{"formula": "Mg₄SnGeSi₂N₈", "sg": "P1", "xc": "PET-OMAD-S (machine-learned potential)", "transverse elastic wave velocity in the polycrystal [km/s]": 4.554, "Debye temperature from elastic constants [K]": 664.0}
{"formula": "Hf₂CN", "sg": "P4/mmm", "xc": "DFT-LDA", "transverse elastic wave velocity in the polycrystal [km/s]": 3.957, "Debye temperature from elastic constants [K]": 575.3}
{"formula": "CsK₃F₄", "sg": "Pm3̄m", "xc": "GGA-PBEsol", "transverse elastic wave velocity in the polycrystal [km/s]": 2.145, "Debye temperature from elastic constants [K]": 257.4}
{"formula": "Hf8AlGa3", "sg": "P422", "xc": "SevenNet-l3i5 (machine-learned potential)", "transverse elastic wave velocity in the polycrystal [km/s]": 1.831, "Debye temperature from elastic constants [K]": 226.2}
{"formula": "YLuV₂O₈", "sg": "I4̄", "xc": "SevenNet-l3i5 (machine-learned potential)", "transverse elastic wave velocity in the polycrystal [km/s]": 3.115, "Debye temperature from elastic constants [K]": 455.6}
{"formula": "Mg3Zn3TeSe5", "sg": "P31m", "xc": "PET-OMat-S+D3(BJ) (machine-learned potential)", "transverse elastic wave velocity in the polycrystal [km/s]": 2.061, "Debye temperature from elastic constants [K]": 235.0}
{"formula": "Cd₂Bi₂O₄BrCl", "sg": "Pm", "xc": "MACE-MPA-0+D3(BJ) (machine-learned potential)", "transverse elastic wave velocity in the polycrystal [km/s]": 1.683, "Debye temperature from elastic constants [K]": 208.3}
{"formula": "Cs₃BiAs₂F₁₈", "sg": "P3̄", "xc": "PET-MAD-S 1.6 (machine-learned potential)", "transverse elastic wave velocity in the polycrystal [km/s]": 1.373, "Debye temperature from elastic constants [K]": 174.5}
{"formula": "La₄TeS₃O₄", "sg": "Cm", "xc": "MACE-MPA-0 (machine-learned potential)", "transverse elastic wave velocity in the polycrystal [km/s]": 2.423, "Debye temperature from elastic constants [K]": 295.2}
{"formula": "Cs2AgInBr2Cl4", "sg": "I4/mmm", "xc": "GGA-PBEsol", "transverse elastic wave velocity in the polycrystal [km/s]": 1.614, "Debye temperature from elastic constants [K]": 174.4}
{"formula": "Mg3Zn2Cd3S8", "sg": "Pm", "xc": "PET-OMAD-S+D3(BJ) (machine-learned potential)", "transverse elastic wave velocity in the polycrystal [km/s]": 2.208, "Debye temperature from elastic constants [K]": 265.3}
{"formula": "CdZn₅Te₂SSe₃", "sg": "Cm", "xc": "Stillinger-Weber (force field)", "transverse elastic wave velocity in the polycrystal [km/s]": 2.461, "Debye temperature from elastic constants [K]": 280.2}
{"formula": "SnSiGe₈C₂", "sg": "Cm", "xc": "PET-OMat-S (machine-learned potential)", "transverse elastic wave velocity in the polycrystal [km/s]": 3.015, "Debye temperature from elastic constants [K]": 365.4}
{"formula": "ZnInGaTe4", "sg": "I-4", "xc": "GGA-PBEsol", "transverse elastic wave velocity in the polycrystal [km/s]": 1.793, "Debye temperature from elastic constants [K]": 188.8}
{"formula": "MgZnSn₂O₆", "sg": "R3", "xc": "rigid-ion Morse (force field)", "transverse elastic wave velocity in the polycrystal [km/s]": 3.501, "Debye temperature from elastic constants [K]": 518.9}
{"formula": "In2GaAlO6", "sg": "Cm", "xc": "MACE-MPA-0 (machine-learned potential)", "transverse elastic wave velocity in the polycrystal [km/s]": 3.243, "Debye temperature from elastic constants [K]": 464.8}